According to HSEsol, the (100) Ca2B2SiO7 surface (space group P-421m, tetragonal) (10.6 Å thick film) has a calculated min. direct gap of 6.236 eV. According to r2SCAN meta-GGA, the Ni_Cu defect (site 3 of 3) in Cu3Ga3Se2Te4 (space group C2, monoclinic) (dopant: Ni, 8.33%) has a calculated width of the largest electronic gap close to E_F of 0.339 eV and a calculated gap between the highest occupied and lowest unoccupied levels of 0.339 eV. At the SOGGA level, the V_La^{×} defect in La2Ni2Ga (space group Cmmm, orthorhombic) (30-atom cell, chemical potentials of the pure elements) (remark: doubtful: it includes the strain energy of another functional's geometry) shows a formation enthalpy of 3.67 eV. At the DD-r²SCANH level, the Pb_In defect in ordered ZnIn1.5Al0.5O4 (space group R-3m, rhombohedral) (1/6 substitution) (remark: doubtful) shows a total spin magnetic moment of the cell of 0.500 μB and a maximum atom-resolved spin moment of 0.113 μB. According to PET-OMat-S+D3(BJ) (machine-learned potential), the Hg_Al defect (site 3 of 3) in Sc2InAl3N6 (space group Pmm2, orthorhombic) (1/12 substitution) has a substitution energy E_sub of 7.11 eV. At the HSE06 hybrid DFT level, YB (space group Cmcm) shows a DOS within ~0.4 eV of E_F of 0.528 states/eV per atom. At the WC level, the Mn_Cu defect in Cu3Sn (space group P63/mmc, hexagonal) (dopant: Mn, 16.7%) shows a DOS within ~0.4 eV of E_F of 0.432 states/eV per atom, a degree of spin polarisation around E_F of -26.00 %, a total spin magnetic moment of the cell of 3.647 μB and a maximum atom-resolved spin moment of 3.308 μB. According to DFT (PBEsol), the Mn_Cr defect in CrIr5 (space group Cmmm, orthorhombic) (1/6 substitution) has a DOS within ~0.4 eV of E_F of 0.857 states/eV per atom, a degree of spin polarisation around E_F of 13.40 %, a total spin magnetic moment of the cell of 5.61 μB and a maximum atom-resolved spin moment of 2.543 μB. At the r²SCAN+rVV10 level, MoRh5Ga4 (space group P4/mmm) shows a DOS within ~0.2 eV of E_F of 0.439 states/eV per atom. At the SevenNet-0 (machine-learned potential) level, Ca2Pd3Sn2 (space group R3m, rhombohedral) shows a bulk modulus B_0 of 64 GPa. At the HSE06+D3(BJ) level, HfPt4S2Se8 (space group P-3m1, trigonal) shows a calculated width of the largest electronic gap close to E_F of 0.548 eV and a calculated gap between the highest occupied and lowest unoccupied levels of 0.548 eV. At the DFT (PBEsol) level, the (100) Li2EuGeS4 surface (space group I-42m, tetragonal) (16.2 Å thick film) shows an IP of 4.46 eV. At the r2SCAN meta-GGA level, V3Rh5 (space group Amm2, orthorhombic) shows a calculated E_g of 0.00 eV. According to r2SCAN meta-GGA, HfZr5Al6 (space group Ima2, orthorhombic) (far configuration) has a d_min(Hf–Hf) of 5.424 Å. At the DFT (PBEsol) level, Sr5Ta3SbO15 (space group P3m1) shows an effective mass of electrons of 0.88 m_e. According to HSEsol, the (11-20) surface of CsClF6 (space group R-3) (11.8 Å film) has a calculated E_g of 4.39 eV. According to DFT (PBEsol), the V_Ca^{×} defect (site 2 of 3) in Ca5As4P4 (space group C2/m, monoclinic) (simulation box of 26 atoms) (remark: doubtful: the moment doesn't fit the electron count, so bands are partly filled on this k-mesh) has a total spin magnetic moment of the cell of 0.983 μB and a maximum atom-resolved spin moment of 0.101 μB. According to HSE06 hybrid DFT, In substituting for Al in Mo3Al2C (space group P4132) (1 in 8) has a substitution energy E_sub of 1.14 eV. At the TPSS level, the H_i^{×} defect in YAgZrS4 (space group Imma, orthorhombic) (28-atom cell, chemical potentials of the pure elements) (remark: doubtful: it includes the strain energy of another functional's geometry) shows a formation enthalpy of 1.03 eV. At the HSE06 hybrid DFT level, the (110) NaAgC2 surface (space group P4/mmm, tetragonal) (10.5 Å thick film) shows a calculated min. direct gap of 3.171 eV. According to HISS, Ca2CrN3 (space group P-1) has a calculated min. direct gap of 2.741 eV. According to PBEsol+D4, ordered MgSe0.5Te0.5 (space group R-3m, rhombohedral) has a lowest optical phonon frequency at Γ (imaginary shown as negative) of 83.82 cm⁻¹. According to PET-OMat-S (machine-learned potential), Ti4Nb3Pt2 (space group P-3m1) (remark: without LO-TO splitting) has a top zone-centre optical mode of 248 cm⁻¹. At the DFT (PBEsol) level, a neutral Ni-on-Pt antisite (next to 7 Al and 1 Ni) in Pt3NiCuAl7 (space group Amm2) (24-atom cell) shows a DOS within ~0.4 eV of E_F of 0.396 states/eV per atom.